Calculated properties

When the etch step (*N)2(*NH)Si(OH) + HF(g) + NH3(g) → (*N)2SiF(OH)···*NH2 + NH3(g) (HF adding across the Si-N back bond (to *NH), with NH3 as the proton's relay) on (0001) surface of β-Si3N4 terminated by OH (6.0 nm⁻²) and NH (6.0 nm⁻²) (simulation cell of 1.50 nm²) is calculated with RPBE//r2SCAN+rVV10 (remark: not checked against measurements; a proton is already shared or passed in the adsorbed state; the surface is metastable, as it has a lower form), the co-adsorption energy of both molecules before reaction (negative if bound) is -0.80 eV.